{"compound": "CaInCl3", "space_group": "Cmcm", "system": "on the lattice of CaInBr3", "method": "HSE06", "calculated electronic band gap [eV]": 4.20}
{"compound": "Mg2AgZn2Hg", "space_group": "C2/m", "system": "+0.75% biaxial strain in the (001) plane", "method": "PBEsol", "calculated electronic band gap [eV]": 0.00}
{"compound": "PbCl3", "space_group": "Fm-3m, #225", "method": "HSE06", "calculated electronic band gap [eV]": 1.04}
{"compound": "Ti2Mo2Se5Te3", "space_group": "P3m1", "system": "+2% biaxial strain in the (0001) plane", "method": "SCAN", "calculated electronic band gap [eV]": 0.00}